{"formula": "Ga interstitial in a-InGaZnO4", "case": "Fermi level at mid-gap", "xc": "r²SCAN", "remark": "not checked against measurements; a learned potential made the glass", "most stable charge state [e]": 3}
{"formula": "gas-phase dissociative ionization e⁻ + SnMe3(CH2Ph) → SnMe3⁺ + CH2Ph + 2 e⁻", "xc": "PBE0-D3(BJ)//ωB97X-D3(BJ)", "remark": "not checked against measurements", "thermodynamic threshold energy at 0 K [eV]": 8.72}
{"formula": "bare amorphous InGaZnO4", "case": "surface Zn atom (bonded to 3 O, and to Cl of the adsorbate; 1.5 Å below the adsorbate-free surface's top heavy atom; one of 2 alike) beside reacted SiMe3Cl (split into C3H9Si (on O) and Cl (on Zn)), coverage 0.86 per nm²", "xc": "HSE06 ΔSCF on r²SCAN+rVV10 geometries", "remark": "its lab check passed, but had no case like this; one small patch, and a learned potential made the glass; its calibration, in a metal, may not carry over; other products may be lower", "Zn 2p3/2 XPS peak position on a binding-energy scale zeroed at the adsorbate-free surface's vacuum level and calibrated with one measured line [eV]": 1027.60}
{"formula": "conversion of the SiCl3OC(CH3)(CHC(CH3)(O)) adsorbate to acetylacetonate and SiCl3 adspecies at the Si-terminated (011) face of PtSi (Miller indices for a unit cell with b < a < c)", "case": "acac: acetylacetonate", "xc": "optB88-vdW//rev-vdW-DF2", "remark": "not checked against measurements; a lower, chelated state may have been missed", "reaction energy at infinite separation of the adsorbed species [eV]": -0.05}
{"formula": "near-surface outward diffusion of atomic O in the Al-terminated RuAl(100) slab", "case": "1.4 O atoms/nm², from its most stable site 2.15 to 4.3 Å deep to that up to 2.15 Å deep", "xc": "BEEF-vdW on rescaled rev-vdW-DF2 geometries", "remark": "not checked against measurements", "overall classical barrier height (ZPE excluded) [eV]": 1.89}
{"formula": "amorphous In-Ga-Zn-O (In:Ga:Zn = 2:2:1)", "case": "In atom (bonded to 6 O at 2.09 to 2.32 Å), defect-free, quenched sample 5", "xc": "HSE06 on r²SCAN geometries", "remark": "such values missed their lab check, which had only other elements; a learned potential made the glass; the sign means little, as η is near 1", "¹¹⁵In quadrupolar coupling constant C_Q [MHz]": 145}
{"formula": "Si0.5Ge0.5(100)-(2×1), with one H on each dimer atom", "case": "etch step (*Ge)2(*SiH)GeF + HF(g) + H2O(g) → (*Ge)(*SiH)GeF2 + *GeH + H2O(g) (HF breaking the Ge-Ge back bond, with H2O as the proton's relay), 1.22 nm² cell", "xc": "HSE06-D3(BJ)//r²SCAN+rVV10", "remark": "r2SCAN+rVV10 missed its lab check on barriers; one random arrangement of the alloy", "activation energy from the adsorbed state [eV]": 1.79, "energy of the transition state relative to the isolated reactants [eV]": 0.84, "barrier for the reverse step, starting from the adsorbed products [eV]": 1.10}
{"formula": "MoP", "sg": "P-6m2", "case": "WC-type structure, in tension along [10-10], other stresses relaxed", "xc": "r²SCAN", "[-12-10] lateral strain at a longitudinal tensile strain of 1% [%]": -0.2, "[-12-10] lateral strain at a longitudinal tensile strain of 2.5% [%]": -0.6, "[-12-10] lateral strain at a longitudinal tensile strain of 5% [%]": -1.0, "[-12-10] lateral strain at a longitudinal tensile strain of 7.5% [%]": -1.5, "[-12-10] lateral strain at a longitudinal tensile strain of 10% [%]": -1.9, "[-12-10] lateral strain at a longitudinal tensile strain of 12.5% [%]": -2.3}